Simulation summary

Task: estimate the PBEsol result for PdNO2F6 (Cmmm) (P = 1.5 GPa).
Answer: net moment 0.09 μB per atom

Task: estimate the r2SCAN result for orthorhombic Mo2ZrO8.
Answer: lowest optical phonon at the zone centre (negative if imaginary) 31.44 cm⁻¹, mean electronic relative permittivity 3.462 and long-wavelength refractive index (mean over directions) 1.861

Task: estimate the HSE06 result for LaAs2 (P21/m).
Answer: energy of formation -1.12 eV per atom

Q: What does SOGGA11 give for fluorite-type In2Au (+0.75% axial strain in the [110] direction)?
A: The lowest optical phonon at the zone centre (negative if imaginary) is 119.4 cm⁻¹.

Task: estimate the PBEsol result for MnNb5 (Cmmm).
Answer: lowest optical phonon at the zone centre (negative if imaginary) 126.7 cm⁻¹

Q: What does HSE06 give for SnMg2Se4 (I-42m)?
A: The bulk modulus is 26 GPa.

Task: estimate the HSE06 result for Cs2HgF5 (P4/mmm).
Answer: lowest optical phonon at the zone centre (negative if imaginary) 32.97 cm⁻¹

Q: What does r2SCAN give for Mo2VS5Se (P3m1) (in the WMo2S5Se lattice)?
A: The density of states within about 0.2 eV of the Fermi level is 0.123 states/eV per atom, the spin polarisation near the Fermi level is -62.72 % and the largest spin moment on one atom is 0.956 μB.